Calculated properties

Within r²SCAN, MgZnO2 [Cm] is found to have an a of 10.68 Å, a lattice constant b of 3.233 Å, a lattice constant c of 9.077 Å, a crystal density of 4.273 g cm⁻³, a mean NN distance of 1.966 Å and a conventional unit cell angle β of 115.1 °.
Within rev-vdW-DF2, SnGe3Se4 [Pm, No. 6] is found to have an a of 4.418 Å, a lattice constant b of 3.963 Å, a lattice constant c of 11.21 Å, a crystal density of 5.521 g cm⁻³, a mean NN distance of 2.615 Å and a conventional unit cell angle β of 90.41 °.
BaBe3O4 [P-62c] was studied in GGA-PBE, where its a equals 4.683 Å, its lattice constant c equals 9.274 Å, its crystal density equals 4.306 g cm⁻³ and its mean NN distance equals 1.740 Å.
PbCdSe2 [R3m, No. 160] was studied in DFT-LDA, where its a equals 4.277 Å, its lattice constant c equals 24.02 Å, its crystal density equals 6.252 g cm⁻³ and its mean NN distance equals 2.675 Å.
Within GGA-PBE, Sc9WCo3P [P6_3/mmc, No. 194] is found to have an a of 8.475 Å and a lattice constant c of 8.392 Å.
Within GGA-PBEsol, Al8C3Si3 [C2/m, No. 12] is found to have an a of 19.88 Å, a lattice constant b of 3.290 Å, a lattice constant c of 6.762 Å, a crystal density of 2.570 g cm⁻³, a mean NN distance of 2.097 Å and a conventional unit cell angle β of 100.8 °.
Within PBE+D3(BJ), TaMo3S5Se3 [Pm, No. 6] is found to have an a of 5.606 Å, a lattice constant b of 3.237 Å, a lattice constant c of 12.24 Å, a crystal density of 6.474 g cm⁻³, a mean NN distance of 2.441 Å and a conventional unit cell angle β of 90.52 °.
Ba2ZrTiO6 [P4/mmm] was studied in GGA-PBEsol, where its a equals 4.106 Å, its lattice constant c equals 8.141 Å, its crystal density equals 6.169 g cm⁻³ and its mean NN distance equals 2.175 Å.
Within GGA-PBE, InAlN2 [P3m1, No. 156] (+1.5% (0001) biaxial strain) is found to have an a of 3.386 Å, a lattice constant c of 5.454 Å, a crystal density of 5.206 g cm⁻³, a mean NN distance of 1.978 Å, a minimum first-shell coordination distance d_min of N of 1.879 Å and a longest N bond length in the first coordination shell of 2.208 Å.
FeC2N2S2 [P-1] (-1.6% biaxial strain in the (001) plane) was studied in rVV10, where its a equals 3.606 Å, its lattice constant b equals 5.346 Å, its lattice constant c equals 5.935 Å, its crystal density equals 2.663 g cm⁻³, its mean NN distance equals 1.413 Å and its minimum first-shell coordination distance d_min of C equals 1.174 Å.
A nanosheet of VSnS4 (uniaxially strained in-plane by +1%, normal to a shortest lattice vector) was studied in GGA-PBEsol, where its a equals 3.390 Å, its lattice constant b equals 6.284 Å, its mean NN distance equals 2.398 Å, its distance between the outermost atomic planes equals 2.855 Å, its minimum first-shell coordination distance d_min of S equals 2.360 Å and its longest S bond length in the first coordination shell equals 2.595 Å.
Within r²SCAN, Co2TiAl4 [Cm, No. 8] ([001] axis strained uniaxially by -1.5%) is found to have an a of 9.205 Å, a lattice constant b of 2.867 Å, a lattice constant c of 7.027 Å, a crystal density of 4.909 g cm⁻³, a mean NN distance of 2.489 Å and a minimum first-shell coordination distance d_min of Co of 2.436 Å.